| Crystal | System | Method | Remark | Residual outward Ek of escaped Br (est., E_recoil = 5.724 eV) [eV] |
|---|---|---|---|---|
| reconstructed a-InGaZnO4 surface with OH, where Br has displaced OH at 0.9 per square nanometre | recoil ejection of Br from the surface, kick along the outward normal to the Br atom, which has 1 Br-In bond to the surface and is outermost, 1.16 nm² cell at 0 K | r²SCAN molecular dynamics | not checked against measurements; a learned potential made the glass | 1.51 |